{"compound": "trigonal Fr2NaCrH6", "space_group": "P-3m1", "method": "r²SCAN", "hole effective mass mh* in the (001) plane [m₀]": 48}
{"compound": "MoTeS", "space_group": "R3m", "method": "r²SCAN+rVV10", "hole effective mass mh* in the (001) plane [m₀]": 0.77, "hole effective mass along the c axis [m₀]": 1.9}
{"compound": "CrSiS3", "space_group": "R-3", "method": "r²SCAN+rVV10", "hole effective mass mh* in the (001) plane [m₀]": 4.8, "hole effective mass along the c axis [m₀]": 4.0}
{"compound": "BaTa2N4", "space_group": "Cc", "method": "r²SCAN", "hole effective mass along the c axis [m₀]": 1.7, "effective mass of holes in the b direction [m₀]": 6.8, "hole effective mass along a* [m₀]": 6.8}
{"compound": "trigonal TlMnSbCl6", "space_group": "P312", "method": "r²SCAN+U+rVV10", "hole effective mass mh* in the (001) plane [m₀]": 2.7, "hole effective mass along the c axis [m₀]": 2.0}
{"compound": "triclinic AgSiF6", "space_group": "P-1", "method": "r²SCAN", "hole effective mass mh* at 13° from the b* axis [m₀]": 3.4, "mh* (20° from a) [m₀]": 8.0, "hole band mass in a direction inclined at 24° to [001] [m₀]": 12}
{"compound": "tetragonal Tl2RuOF5", "space_group": "I4mm", "method": "r²SCAN", "hole effective mass mh* in the (001) plane [m₀]": 7.5, "hole effective mass along the c axis [m₀]": 3.2}
{"compound": "BaMnFeF7", "space_group": "C2/c", "method": "r²SCAN+U", "hole effective mass along the c axis [m₀]": 9.7, "effective mass of holes in the b direction [m₀]": 29}
{"compound": "BaLaAgO3", "space_group": "P21/m", "method": "r²SCAN", "effective mass of holes in the b direction [m₀]": 2.4, "mh* (6° from a) [m₀]": 3.0, "hole effective mass at 6° from the normal to the ab plane [m₀]": 3.7}
{"compound": "trigonal Sr2Zn2O2SeS", "space_group": "P3m1", "method": "r²SCAN", "hole effective mass mh* in the (001) plane [m₀]": 0.65}
{"compound": "orthorhombic NaGaSiS4", "space_group": "Cmcm", "method": "r²SCAN", "hole effective mass along the c axis [m₀]": 0.48, "hole effective mass along [100] [m₀]": 20}
{"compound": "monoclinic C4H6N7NaO2", "space_group": "P2_1/c", "method": "r²SCAN+rVV10", "effective mass of holes in the b direction [m₀]": 2.0}